{"compound": "Mg2YCu2Ge2", "space_group": "R-3m", "system": "Si substituting for Ge, 1 in 14", "method": "PBEsol", "density of states N(E) averaged over approximately EF ± 0.4 eV [states/eV per atom]": 0.205}
{"compound": "trigonal Mg2MnPd3", "space_group": "P-3m1, no. 164", "system": "neutral Mg-on-Mn antisite defect, 36-atom supercell", "method": "r2SCAN", "remark": "not the ground state", "density of states N(E) averaged over approximately EF ± 0.4 eV [states/eV per atom]": 0.394, "spin polarisation in the vicinity of the Fermi level [%]": -14.70, "net spin magnetic moment per cell [Bohr magnetons]": 22.89, "maximum atom-resolved spin moment [Bohr magnetons]": 4.144}